Computed values

r²SCAN+rVV10 predicts that the reaction W(CO)6 → WC6O6* (in which the surface's Si-N bond parts) on amorphous Si3N4 with 4.3 NH2 and 4.3 NH per nm² (1.16 nm² cell) (remark: its edge-sharing tetrahedra may be unusually reactive; one patch of a glass that a learned potential made; the slab has a lower form) has a d(O–Si) of the new bond in the product of 1.68 Å and a d(C–N) of the new bond in the product of 1.33 Å. r²SCAN+rVV10 gives the reaction RuO4 → RuO3(H)* + O(H)* (in which its Ru-O bond parts, with what it took from the surface in brackets) on fully H-covered 4H-SiC(0001) with one adatom on each top Si site (cell footprint 0.98 nm²) (remark: a structure isn't fully relaxed; on the hexagonally stacked one of this polytype's two terraces) a length of the new O-Si bond in the product (shorter of two) of 1.63 Å, a length of the new O-Si bond in the product (longer of two) of 1.67 Å, a length of the new O-H bond in the product (shorter of two) of 0.96 Å and a length of the new O-H bond in the product (longer of two) of 0.97 Å. r²SCAN+rVV10 gives the reaction Hacac → C5H8O2* (in which the surface's Si-Si bond parts; Hacac = acetylacetone (enol)) on Si(100) (2×1) reconstructed surface with every dimer atom capped by one H (cell footprint 1.18 nm²) a d(O–Si) of the new bond in the product of 1.65 Å and a d(C–Si) of the new bond in the product of 1.96 Å. r²SCAN+rVV10 predicts that the reaction Mo(CO)6 → MoC6O6(CH3)* (in which the surface's Si-C bond parts, with what it took from the surface in brackets) on amorphous SiO2 with 4.1 Si-CH3 per nm² (1.45 nm² cell) (remark: may include the release of crowding strain; one patch of a glass that a learned potential made; the slab may have a lower form) has a d(O–Si) of the new bond in the product of 1.66 Å and a length of the new C-C bond in the product of 1.49 Å. r²SCAN+rVV10 predicts that the reaction H2O(g) → OH* + H* (dissociative adsorption; OH goes to the Si atom and H to the Ge atom) at the two atoms of one dimer (bare Si and bare Ge) on adsorbate-free Si(001)-(2×1) (cell cross-section 2.36 nm² parallel to the surface) has a d(O-Si) of the new bond, product of 1.65 Å and a d(H-Ge) of the new bond, product of 1.53 Å.